Computed values

When Pt₂La₇Ge₂ [Imm2] is calculated with r2SCAN, the electron occupation of the 4s subshell per germanium atom is 1.4, the barycentre of the filled part of the Ge 4s band referenced to the Fermi energy is -7.89 eV, the electron occupation of the 4p subshell per germanium atom is 3.0 and the barycentre of the filled part of the Ge 4p band referenced to the Fermi energy is -1.71 eV.
When Nb3VSn2C2 [P3m1] is calculated with r2SCAN, the electron occupation of the 5p subshell per tin atom is 2.7, the barycentre of the filled part of the Sn 5p band referenced to the Fermi energy is -3.70 eV, the electron occupation of the 2p subshell per carbon atom is 3.2 and the barycentre of the filled part of the C 2p band referenced to the Fermi energy is -4.68 eV.
When Sr3Ce2PuN6 [C2/m] is calculated with r2SCAN, the electron occupation of the 5f subshell per plutonium atom is 4.9, the band center ε_5f − E_VBM of occupied Pu states is -1.14 eV, the electron occupation of the 2p subshell per nitrogen atom is 4.2 and the band center ε_2p − E_VBM of occupied N states is -1.91 eV.
When AgMgVO4 [Pnma] is calculated with r2SCAN, the electron occupation of the 4d subshell per silver atom is 9.9, the band center ε_4d − E_VBM of occupied Ag states is -1.63 eV, the electron occupation of the 3d subshell per vanadium atom is 3.0, the band center ε_3d − E_VBM of occupied V states is -4.19 eV, the electron occupation of the 2p subshell per oxygen atom is 5.0 and the band center ε_2p − E_VBM of occupied O states is -3.31 eV.
When K₄Ti₂PO₄F₉ [P2₁/c] is calculated with r2SCAN, the electron occupation of the 2p subshell per oxygen atom is 5.0, the band center ε_2p − E_VBM of occupied O states is -2.29 eV, the electron occupation of the 2p subshell per fluorine atom is 5.6 and the band center ε_2p − E_VBM of occupied F states is -2.86 eV.
When CdHg₄Te₅ [P3m1] is calculated with r2SCAN+rVV10, the electron occupation of the 5d subshell per mercury atom is 10, the barycentre of the filled part of the Hg 5d band referenced to the Fermi energy is -7.05 eV, the electron occupation of the 4d subshell per cadmium atom is 10, the barycentre of the filled part of the Cd 4d band referenced to the Fermi energy is -8.72 eV, the electron occupation of the 5s subshell per tellurium atom is 1.9 and the barycentre of the filled part of the Te 5s band referenced to the Fermi energy is -11.31 eV.
We ran r2SCAN on Rh₃Ni₃Ta₂ [Pmmm] and found that its electron occupation of the 5d subshell per tantalum atom is 3.9, its barycentre of the filled part of the Ta 5d band referenced to the Fermi energy is -3.53 eV, its electron occupation of the 3d subshell per nickel atom is 8.8, its barycentre of the filled part of the Ni 3d band referenced to the Fermi energy is -1.98 eV, its electron occupation of the 4d subshell per rhodium atom is 8.3 and its barycentre of the filled part of the Rh 4d band referenced to the Fermi energy is -3.22 eV.
We ran r2SCAN+rVV10 on C₁₇H₁₃ClO₂ [P2₁] and found that its electron occupation of the 2p subshell per carbon atom is 2.8, its band center ε_2p − E_VBM of occupied C states is -4.70 eV, its electron occupation of the 1s subshell per hydrogen atom is 0.7, its band center ε_1s − E_VBM of occupied H states is -5.66 eV, its electron occupation of the 2p subshell per oxygen atom is 4.4 and its band center ε_2p − E_VBM of occupied O states is -3.84 eV.
We ran r2SCAN on WCeO₅ [C2/c] and found that its electron occupation of the 5d subshell per cerium atom is 1.3, its band center ε_5d − E_VBM of occupied Ce states is -3.09 eV, its electron occupation of the 4f subshell per cerium atom is 0.9, its band center ε_4f − E_VBM of occupied Ce states is -1.58 eV, its electron occupation of the 5d subshell per tungsten atom is 3.0 and its band center ε_5d − E_VBM of occupied W states is -4.40 eV.
We ran r2SCAN on TaYbRa₂O₆ [Fm3̄m] and found that its electron occupation of the 5d subshell per ytterbium atom is 1.3, its band center ε_5d − E_VBM of occupied Yb states is -3.16 eV, its electron occupation of the 4f subshell per ytterbium atom is 13, its band center ε_4f − E_VBM of occupied Yb states is -1.38 eV, its electron occupation of the 5d subshell per tantalum atom is 2.4 and its band center ε_5d − E_VBM of occupied Ta states is -3.52 eV.
When Sr2Zn5Si [Cmcm] is calculated with r2SCAN, the electron occupation of the 3d subshell per zinc atom is 10, the barycentre of the filled part of the Zn 3d band referenced to the Fermi energy is -7.35 eV, the electron occupation of the 3p subshell per silicon atom is 4.1 and the barycentre of the filled part of the Si 3p band referenced to the Fermi energy is -1.90 eV.
We ran r2SCAN+rVV10 on (C2H6OS)(CHBr3) [Cc] and found that its electron occupation of the 2p subshell per carbon atom is 3.1, its band center ε_2p − E_VBM of occupied C states is -5.20 eV, its electron occupation of the 1s subshell per hydrogen atom is 0.6, its band center ε_1s − E_VBM of occupied H states is -5.44 eV, its electron occupation of the 2p subshell per oxygen atom is 4.8 and its band center ε_2p − E_VBM of occupied O states is -2.64 eV.
When Sn₉In₂Sr₃ [Immm] is calculated with r2SCAN, the electron occupation of the 5s subshell per indium atom is 1.4, the barycentre of the filled part of the In 5s band referenced to the Fermi energy is -4.88 eV, the electron occupation of the 5p subshell per indium atom is 2.0, the barycentre of the filled part of the In 5p band referenced to the Fermi energy is -3.67 eV, the electron occupation of the 5s subshell per tin atom is 1.6 and the barycentre of the filled part of the Sn 5s band referenced to the Fermi energy is -7.00 eV.
When Pm₂CN₂S₂ [C2/m] is calculated with r2SCAN, the electron occupation of the 5d subshell per promethium atom is 1.6, the band center ε_5d − E_VBM of occupied Pm states is -2.74 eV, the electron occupation of the 2p subshell per carbon atom is 1.9, the band center ε_2p − E_VBM of occupied C states is -5.27 eV, the electron occupation of the 2p subshell per nitrogen atom is 3.9 and the band center ε_2p − E_VBM of occupied N states is -3.59 eV.
We ran r2SCAN+U on ScFeCu₂O₄ [P3̄m1] and found that its electron occupation of the 2p subshell per oxygen atom is 5.1 and its band center ε_2p − E_VBM of occupied O states is -4.39 eV.
We ran r2SCAN on Sc2Ta3Ge4 [P21/c] and found that its electron occupation of the 3d subshell per scandium atom is 1.9, its barycentre of the filled part of the Sc 3d band referenced to the Fermi energy is -1.96 eV, its electron occupation of the 5d subshell per tantalum atom is 4.2, its barycentre of the filled part of the Ta 5d band referenced to the Fermi energy is -2.43 eV, its electron occupation of the 4s subshell per germanium atom is 1.3 and its barycentre of the filled part of the Ge 4s band referenced to the Fermi energy is -9.44 eV.